DFT results

Task: estimate the r2SCAN result for LaCuZn2Ga (Imm2).
Answer: imaginary dielectric function ε_2 (interband only) at 3 eV 8.0 and imaginary dielectric function ε_2 (interband only) at 5 eV 7.8